Relaxed structures from a DFT study of Bi on As's site at the As core of the 90° Shockley partial in GaAs (F-43m)

They can include metastable forms and reference structures, such as a clean host or a free molecule. Learned potentials proposed many of the starting structures, and made any amorphous part.

The defect in the dipole's cell (As287BiGa288), relaxed in r2SCAN:
576
Lattice="19.6274 -19.6999 0.0151 21.968 19.6999 -0.0305 0 0 16.0337" pbc="T T T"
As 20.431 -16.824 0.011
Ga 22.723 -15.998 0.011
As 15.691 -13.506 0.01
As 22.623 -13.541 0.007
Ga 18.013 -12.695 0.011
As 10.982 -10.245 0.024
As 17.975 -10.238 0.008
Ga 20.294 -9.429 0.006
As 20.325 -6.971 0.005
As 27.187 -7.004 -0.003
Ga 22.642 -6.152 0.001
Ga 29.487 -6.224 0.016
Ga 8.595 -6.112 0.018
Ga 15.704 -6.135 0
As 29.53 -3.774 0.008
As 8.503 -3.657 0.018
As 22.761 -3.692 -0.001
Ga 3.809 -2.865 0.016
Ga 18.191 -2.867 -0.001
As 18.534 -0.423 -0.001
Ga 1.107 0.417 0.024
As 21.144 2.869 -0.005
Ga 16.643 3.748 -0.001
Ga 23.474 3.707 -0.007
Ga 37.777 3.743 -0.018
As 30.604 6.109 0.029
As 16.712 6.183 0.004
As 23.584 6.162 -0.003
Ga 19.005 6.986 -0.003
Ga 25.913 6.977 0.002
Ga 32.941 6.966 0.003
As 12.132 9.402 -0.016
As 19.025 9.431 0.002
As 25.948 9.438 -0.001
Ga 14.427 10.196 0.022
Ga 21.319 10.264 -0.006
Ga 28.273 10.264 0.011
As 21.279 12.721 -0.008
As 28.246 12.727 -0.005
Ga 16.693 13.435 -0.023
Ga 23.582 13.544 -0.011
As 23.471 16 -0.019
Ga 18.843 16.802 -0.022
As 3.447 -0.415 0.08
Ga 7.909 0.397 0.058
Ga 30.592 3.623 0.079
As 14.401 12.634 0.062
Ga 31.827 -3.038 0.189
Ga 13.889 0.617 0.268
As 32.246 -0.64 0.614
Ga 11.645 0.607 1.302
Bi 34.717 -0.567 1.82
Ga 12.179 -6.045 1.943
As 12.241 -3.565 1.852
Ga 24.325 0.426 1.931
As 10.971 2.928 1.894
Ga 8.701 7 1.944
As 16.979 -16.801 2.015
Ga 19.289 -15.981 2.017
As 19.174 -13.528 2.013
As 26.043 -13.512 1.988
Ga 14.477 -12.733 2.017
Ga 21.48 -12.714 2.01
As 14.468 -10.253 2.01
As 21.441 -10.259 2.007
As 28.298 -10.27 1.987
Ga 30.607 -9.529 1.999
Ga 9.817 -9.382 2.031
Ga 16.805 -9.426 2.015
Ga 23.742 -9.436 2.006
As 30.588 -7.106 2.004
As 16.841 -6.959 2.019
As 23.765 -6.984 2.005
As 9.829 -6.892 2.017
Ga 26.068 -6.18 2
Ga 19.178 -6.149 2.011
As 5.024 -3.668 2.028
As 19.305 -3.69 2.016
As 26.155 -3.724 1.998
Ga 35.112 -3.192 2.028
Ga 21.642 -2.858 2
Ga 28.455 -2.938 2.01
Ga 14.685 -2.807 1.978
As 28.73 -0.477 1.959
As 21.971 -0.41 1.983
Ga 17.501 0.411 2.03
Ga 39.266 0.445 1.969
As 4.237 2.87 2
As 17.718 2.867 2.003
As 24.639 2.873 1.986
Ga 34.169 3.567 2.01
Ga 6.492 3.748 1.96
Ga 20.021 3.696 2.002
Ga 27.012 3.669 1.996
Ga 13.213 3.816 1.968
As 27.091 6.139 1.999
As 34.108 6.074 1.997
As 13.271 6.234 2
As 20.13 6.151 2.002
Ga 29.438 6.947 2.039
Ga 15.575 6.98 2.008
Ga 22.436 6.987 2.002
As 15.581 9.416 2.023
As 22.472 9.445 2.001
As 29.464 9.434 2.014
Ga 17.872 10.232 2.007
Ga 24.786 10.273 2.001
As 17.831 12.678 2.007
As 24.76 12.733 1.996
Ga 20.112 13.525 1.997
Ga 27.078 13.571 2.002
As 19.999 15.983 1.986
Ga 22.281 16.819 1.982
As 21.952 19.277 1.986
Ga 32.869 -6.329 2.106
Ga 7.345 -2.79 2.064
As 15.211 -0.399 2.059
Ga 4.649 0.422 2.066
As 31.713 2.762 2.129
As 32.822 -3.905 2.213
As 7.032 -0.338 2.203
Ga 30.973 0.397 2.412
As 11.756 -0.361 3.631
Ga 11.192 -2.748 3.912
As 38.108 -0.419 3.941
Ga 27.621 0.407 3.92
Ga 9.859 3.797 3.923
As 9.846 6.228 3.94
As 20.44 -16.821 4.02
Ga 22.733 -15.995 4.022
As 15.691 -13.512 4.019
As 22.62 -13.544 4.015
Ga 18.014 -12.701 4.016
Ga 24.912 -12.724 4.007
As 10.983 -10.256 4.027
As 24.865 -10.278 4.007
As 17.978 -10.246 4.014
Ga 27.16 -9.483 3.997
Ga 13.306 -9.38 4.006
Ga 20.296 -9.434 4.011
As 20.328 -6.979 4.01
As 27.156 -7.048 4.004
As 13.324 -6.893 3.983
Ga 29.465 -6.339 4.007
Ga 22.64 -6.153 4.007
Ga 15.681 -6.105 4.021
Ga 8.673 -5.996 4.028
As 29.459 -3.922 3.994
As 22.756 -3.699 4.003
As 15.778 -3.64 4.029
As 8.699 -3.49 4.031
Ga 3.783 -2.876 4.02
Ga 25.068 -2.878 3.999
Ga 18.16 -2.847 4.017
As 3.443 -0.422 4.018
As 25.328 -0.423 3.98
Ga 1.127 0.423 3.996
Ga 14.055 0.395 4.046
Ga 20.87 0.42 4.021
As 28.15 2.828 4.024
As 14.287 2.868 3.955
As 21.156 2.871 4.002
As 35.438 2.938 4.039
As 7.575 2.995 3.989
Ga 16.581 3.681 4
Ga 23.487 3.703 3.994
Ga 37.782 3.739 3.992
As 16.682 6.135 4.01
As 23.597 6.165 3.999
Ga 12.137 7.009 4.002
Ga 18.982 6.956 4.005
Ga 25.927 6.99 4
Ga 32.943 6.95 4.009
As 12.127 9.435 4.008
As 19.012 9.407 4.007
As 25.97 9.459 4
Ga 14.436 10.187 4.036
Ga 21.307 10.25 4.005
Ga 28.301 10.304 4.009
As 21.27 12.707 4
As 28.306 12.788 4
Ga 16.698 13.442 4.037
Ga 23.571 13.533 3.997
As 23.453 15.988 3.988
Ga 18.848 16.814 3.989
As 36.251 -3.816 4.063
As 18.523 -0.405 4.074
Ga 35.794 0.531 4.091
Ga 30.576 3.609 4.126
As 30.6 6.098 4.07
As 14.418 12.616 4.072
Ga 31.67 -3.046 4.227
Ga 8.071 0.607 4.289
As 31.158 -0.634 4.741
Ga 10.31 0.598 5.326
As 28.858 -0.624 5.757
As 10.942 2.92 5.905
As 16.969 -16.818 6.027
Ga 19.281 -15.991 6.026
As 19.166 -13.535 6.024
As 26.046 -13.506 6.025
Ga 14.513 -12.688 6.025
Ga 21.475 -12.721 6.022
As 21.434 -10.265 6.018
As 28.309 -10.263 6
As 14.487 -10.223 6.009
Ga 30.61 -9.487 6.027
Ga 9.817 -9.387 6.03
Ga 16.819 -9.416 6.017
Ga 23.735 -9.444 6.01
As 30.603 -7.056 6.035
As 16.855 -6.959 6.011
As 23.755 -6.994 6.012
As 9.828 -6.897 6.028
Ga 26.059 -6.205 6.009
Ga 19.188 -6.149 6.013
Ga 12.175 -6.047 6.008
As 26.128 -3.757 6.008
As 4.998 -3.698 6.015
As 19.314 -3.695 6.009
As 12.229 -3.562 6.005
Ga 28.427 -3.028 5.98
Ga 35.083 -2.955 6.026
Ga 21.649 -2.864 6.009
Ga 7.305 -2.809 6.014
As 34.786 -0.483 6.002
As 21.978 -0.418 6.019
Ga 24.291 0.44 6.001
Ga 39.28 0.426 5.95
As 4.235 2.877 6.014
As 17.697 2.863 6.01
As 24.62 2.884 6.007
Ga 13.233 3.708 5.969
Ga 20.014 3.685 6.003
Ga 26.977 3.702 6
Ga 6.5 3.754 6.018
As 20.125 6.143 6.008
As 13.258 6.157 5.99
As 27.078 6.163 6.012
As 34.153 6.18 6.024
Ga 8.711 6.998 5.962
Ga 15.555 6.953 6.016
Ga 22.434 6.976 6.003
Ga 29.422 6.975 6.046
As 15.575 9.394 6.036
As 22.469 9.434 6.006
As 29.458 9.453 6.021
Ga 17.873 10.202 6.018
Ga 24.784 10.258 6.004
As 17.848 12.644 6.026
As 24.751 12.717 5.999
Ga 20.118 13.526 6.006
Ga 27.066 13.549 5.997
As 20.006 15.986 5.997
Ga 22.29 16.824 5.995
As 21.994 19.286 5.977
Ga 32.899 -6.292 6.087
Ga 14.64 -2.779 6.056
As 6.75 -0.401 6.094
Ga 4.47 0.414 6.056
Ga 17.324 0.419 6.071
As 31.915 2.832 6.149
Ga 34.234 3.726 6.068
As 32.865 -3.855 6.163
As 14.931 -0.33 6.197
Ga 32.546 0.446 6.449
As 10.2 -0.387 7.635
Ga 10.815 -2.773 7.912
As 25.501 -0.421 7.934
Ga 27.893 0.419 7.888
Ga 35.931 0.392 7.94
Ga 9.875 3.768 7.924
As 20.437 -16.823 8.032
Ga 22.728 -15.995 8.029
As 15.683 -13.524 8.031
As 22.627 -13.538 8.025
Ga 18.006 -12.704 8.03
Ga 24.909 -12.68 8.017
As 10.979 -10.236 8.042
As 17.971 -10.245 8.026
As 24.88 -10.237 8.016
Ga 13.315 -9.406 8.017
Ga 20.292 -9.432 8.023
Ga 27.184 -9.44 8.004
As 20.325 -6.973 8.022
As 27.201 -6.992 8.014
As 13.354 -6.935 7.991
Ga 22.642 -6.152 8.018
Ga 29.505 -6.205 8.032
Ga 8.595 -6.111 8.033
Ga 15.704 -6.135 8.018
As 36.231 -3.798 8.014
As 8.503 -3.656 8.033
As 15.83 -3.68 8.012
As 22.763 -3.692 8.016
As 29.56 -3.747 8.024
Ga 3.811 -2.865 8.033
Ga 18.189 -2.867 8.017
Ga 25.082 -2.863 8.006
As 18.531 -0.423 8.018
As 38.23 -0.432 7.977
Ga 1.118 0.418 8.048
Ga 20.849 0.422 8.002
As 35.449 2.834 8.035
As 7.631 2.878 7.998
As 21.143 2.869 8.012
As 28.186 2.859 7.979
As 14.361 2.998 8.007
Ga 16.643 3.747 8.015
Ga 23.472 3.709 8.009
Ga 37.761 3.719 8.013
As 30.602 6.112 8.046
As 9.842 6.202 7.96
As 16.712 6.182 8.021
As 23.583 6.163 8.013
Ga 12.14 6.975 7.991
Ga 19.007 6.982 8.017
Ga 25.912 6.978 8.018
Ga 32.934 6.979 8.025
As 12.134 9.407 8.001
As 19.028 9.427 8.025
As 25.948 9.439 8.015
Ga 14.43 10.2 8.039
Ga 21.322 10.262 8.012
Ga 28.273 10.265 8.026
As 21.282 12.718 8.011
As 28.247 12.728 8.01
Ga 16.688 13.458 8.012
Ga 23.585 13.543 8.007
As 23.474 15.998 7.999
Ga 18.85 16.802 8.004
As 3.455 -0.414 8.099
Ga 7.911 0.398 8.073
Ga 30.586 3.625 8.098
As 14.404 12.64 8.08
Ga 31.868 -3.017 8.224
Ga 13.888 0.616 8.285
As 32.419 -0.626 8.734
Ga 11.644 0.608 9.318
As 34.703 -0.621 9.783
As 12.241 -3.563 9.868
Ga 24.325 0.427 9.947
As 10.971 2.929 9.911
As 16.987 -16.813 10.033
Ga 19.292 -15.981 10.035
As 19.173 -13.529 10.03
As 26.048 -13.507 10.005
Ga 14.472 -12.736 10.035
Ga 21.48 -12.713 10.027
As 14.467 -10.254 10.027
As 21.441 -10.259 10.024
As 28.307 -10.261 10.004
Ga 30.616 -9.514 10.016
Ga 9.814 -9.374 10.048
Ga 16.803 -9.428 10.032
Ga 23.743 -9.434 10.023
As 30.604 -7.087 10.021
As 16.84 -6.961 10.036
As 23.769 -6.982 10.021
As 9.827 -6.886 10.034
Ga 19.178 -6.15 10.028
Ga 26.073 -6.176 10.015
Ga 12.178 -6.043 9.96
As 5.027 -3.669 10.044
As 19.305 -3.691 10.032
As 26.163 -3.718 10.011
Ga 35.103 -3.039 10.033
Ga 21.641 -2.858 10.016
Ga 28.466 -2.933 10.024
Ga 14.684 -2.806 9.995
As 28.777 -0.474 9.955
As 21.971 -0.41 9.999
Ga 17.499 0.411 10.048
Ga 39.278 0.432 9.998
As 4.243 2.872 10.017
As 17.718 2.867 10.02
As 24.637 2.874 10.002
Ga 34.154 3.586 10.03
Ga 20.021 3.694 10.02
Ga 27.009 3.671 10.012
Ga 6.496 3.752 9.977
Ga 13.213 3.817 9.984
As 20.132 6.147 10.02
As 27.088 6.141 10.016
As 34.1 6.086 10.014
As 13.272 6.235 10.016
Ga 8.706 7.007 9.96
Ga 15.576 6.98 10.025
Ga 22.437 6.986 10.019
As 15.582 9.416 10.04
As 22.474 9.444 10.018
As 29.462 9.438 10.03
Ga 17.871 10.235 10.026
Ga 24.788 10.272 10.018
As 17.833 12.684 10.027
As 24.763 12.732 10.013
Ga 20.116 13.523 10.015
Ga 27.081 13.571 10.019
As 20.004 15.977 10.006
Ga 22.285 16.817 10.001
As 21.963 19.274 10.007
Ga 32.889 -6.31 10.127
Ga 7.347 -2.79 10.081
As 15.21 -0.398 10.077
Ga 4.659 0.424 10.082
As 31.706 2.776 10.149
Ga 29.434 6.951 10.055
As 32.852 -3.879 10.245
As 7.039 -0.338 10.219
Ga 31.018 0.401 10.451
As 11.755 -0.36 11.649
Ga 11.192 -2.747 11.93
As 38.071 -0.424 11.936
Ga 27.642 0.404 11.918
Ga 35.678 0.42 11.895
Ga 9.86 3.798 11.94
As 20.446 -16.822 12.035
Ga 22.737 -15.994 12.038
As 15.678 -13.536 12.033
As 22.622 -13.543 12.031
Ga 18.003 -12.714 12.032
Ga 24.913 -12.723 12.024
As 17.973 -10.255 12.03
As 24.866 -10.277 12.023
As 10.98 -10.247 12.042
Ga 27.161 -9.482 12.013
Ga 13.305 -9.378 12.022
Ga 20.292 -9.439 12.027
As 20.327 -6.982 12.026
As 27.156 -7.048 12.019
As 13.324 -6.891 12
Ga 29.465 -6.339 12.024
Ga 22.639 -6.154 12.022
Ga 15.681 -6.104 12.037
Ga 8.673 -5.995 12.046
As 29.456 -3.923 12.011
As 22.757 -3.699 12.017
As 15.778 -3.639 12.046
As 8.7 -3.49 12.05
Ga 3.787 -2.877 12.036
Ga 25.07 -2.876 12.011
Ga 18.161 -2.847 12.033
As 3.454 -0.422 12.032
As 25.343 -0.423 11.988
Ga 1.143 0.424 12.008
Ga 20.871 0.419 12.037
As 28.149 2.829 12.039
As 14.286 2.868 11.972
As 21.157 2.87 12.02
As 35.418 2.866 12.013
As 7.576 2.996 12.006
Ga 16.581 3.68 12.017
Ga 23.488 3.703 12.012
Ga 37.758 3.706 11.996
As 16.683 6.135 12.027
As 9.848 6.229 11.957
As 23.598 6.165 12.017
Ga 12.138 7.012 12.018
Ga 18.983 6.953 12.02
Ga 25.927 6.989 12.018
Ga 32.937 6.964 12.022
As 12.129 9.439 12.024
As 19.015 9.404 12.02
As 25.971 9.459 12.018
Ga 21.309 10.249 12.022
Ga 28.301 10.305 12.027
As 21.273 12.705 12.018
As 28.307 12.788 12.018
Ga 16.686 13.478 12.037
Ga 23.574 13.531 12.014
As 23.458 15.985 12.005
Ga 18.847 16.822 12.001
As 36.233 -3.769 12.058
As 18.523 -0.405 12.091
Ga 14.054 0.395 12.063
Ga 30.568 3.622 12.141
As 30.595 6.107 12.085
Ga 14.439 10.188 12.052
As 14.421 12.617 12.091
Ga 31.666 -3.05 12.244
Ga 8.072 0.607 12.307
As 31.142 -0.642 12.747
Ga 10.31 0.598 13.345
As 28.85 -0.629 13.773
As 34.753 -0.475 13.926
Ga 39.28 0.424 13.933
As 10.942 2.92 13.922
As 16.967 -16.819 14.031
Ga 19.279 -15.992 14.036
As 19.165 -13.536 14.039
As 26.045 -13.507 14.041
Ga 14.512 -12.689 14.034
Ga 21.473 -12.722 14.036
As 21.432 -10.266 14.034
As 28.308 -10.265 14.017
As 14.486 -10.223 14.022
Ga 30.609 -9.49 14.044
Ga 9.818 -9.386 14.049
Ga 16.819 -9.417 14.031
Ga 23.733 -9.446 14.025
As 16.855 -6.959 14.026
As 23.752 -6.996 14.028
As 9.828 -6.896 14.047
Ga 26.055 -6.207 14.024
Ga 19.189 -6.15 14.029
Ga 12.175 -6.047 14.025
As 26.12 -3.76 14.023
As 4.999 -3.699 14.034
As 19.316 -3.695 14.024
As 12.229 -3.561 14.022
Ga 28.418 -3.034 13.996
Ga 21.651 -2.865 14.024
Ga 35.07 -2.943 14.045
Ga 7.305 -2.81 14.032
As 21.984 -0.418 14.032
Ga 24.3 0.438 14.01
As 4.235 2.876 14.031
As 17.697 2.863 14.027
As 24.622 2.883 14.024
Ga 13.233 3.709 13.986
Ga 20.014 3.684 14.02
Ga 26.978 3.7 14.017
Ga 34.231 3.724 14.038
Ga 6.5 3.753 14.036
As 20.125 6.143 14.025
As 13.258 6.157 14.006
As 27.079 6.161 14.03
As 34.152 6.179 14.022
Ga 8.71 6.996 13.978
Ga 15.555 6.952 14.032
Ga 22.435 6.975 14.021
As 22.469 9.434 14.024
As 29.457 9.454 14.04
Ga 17.871 10.205 14.023
Ga 24.784 10.258 14.022
As 17.846 12.648 14.017
As 24.751 12.716 14.018
Ga 20.117 13.528 14.019
Ga 27.066 13.548 14.015
As 20.005 15.988 14.007
Ga 22.289 16.825 14.006
As 21.996 19.286 13.975
As 30.599 -7.06 14.052
Ga 32.895 -6.297 14.103
Ga 14.641 -2.779 14.073
As 6.751 -0.401 14.112
Ga 4.471 0.413 14.074
Ga 17.325 0.419 14.087
Ga 29.422 6.977 14.064
As 15.575 9.393 14.052
As 32.858 -3.863 14.178
As 14.932 -0.33 14.213
As 31.91 2.84 14.154
Ga 32.513 0.451 14.433
As 10.199 -0.388 15.654
Ga 35.987 0.478 15.773
Ga 10.815 -2.773 15.93
As 25.498 -0.423 15.95
Ga 27.887 0.417 15.908
Ga 9.874 3.767 15.942
Ga 24.906 -12.685 16.033
As 24.874 -10.243 16.032
Ga 13.316 -9.408 16.032
Ga 27.177 -9.45 16.02
As 13.355 -6.937 16.007
As 36.235 -3.829 16.01
As 15.832 -3.681 16.028
Ga 25.08 -2.866 16.024
As 38.246 -0.424 15.961
Ga 20.853 0.421 16.016
As 7.63 2.877 16.016
As 28.19 2.856 15.997
As 35.463 2.883 16.007
As 14.361 2.998 16.023
As 9.841 6.2 15.977
Ga 12.139 6.972 16.007
